Simulation summary

We ran DFT-LDA on the (100) face of BaCaCdAs2 (Cmc21) (8.8 Å film) (remark: doubtful: it includes the strain energy of another functional's geometry) and found that its surface energy is 0.90 J/m².

When Ta3S4 (P63/m) is calculated with HSE06 hybrid DFT, the calculated band gap is 0.00 eV.